Mg2AgAu3Zn10 (Cm) was studied in DFT-r2SCAN, where its mean Ag-site bond distance (CN = 11) equals 2.767 Å.
Ag4InGa5 (Cm) was studied in DFT-PBEsol, where its mean Ag-site bond distance (CN = 11) equals 2.856 Å.